Computed values

| formula | symmetry | system | functional | remark | result |
|---|---|---|---|---|---|
| zinc-blende InP | F-43m | Be on In's site next to Mg on In's site, charge 0, Cs symmetry, local vibrational mode: the 4th highest of 11 found about its light atoms, mainly a stretch of P-Mg | DFT (r2SCAN) | the defect has a further local mode, which wasn't calculated; further local modes may be missing | ν_harm 383 cm-1; ω_harm (²⁶Mg substituted for ²⁴Mg at the defect Mg) 377 cm-1 |
| bare WC(0001), ending in W | - | ordered monolayer of the amine C4H11N (R-NH2 → RNH2*, R = butyl), 5.47 molecules per nm², 2 per cell | rev-vdW-DF2 | not checked against measurements | per-molecule reaction energy ΔEr (from the uncoated surface and gaseous reactant, ΔEr < 0 favorable) -1.29 eV; grafting energy per unit area from the vapour onto the ungrafted surface (negative = favourable) -7.1 eV/nm²; surface work function prior to functionalisation 5.13 eV |